First-principles data

When NaIn(OH)₄ (#1) is calculated with r2SCAN, the atomic volume is 9.6 Å^3/atom.

When yttrium oxysulfate (#15) is calculated with r2SCAN, the atomic volume is 11.8 Å^3/atom.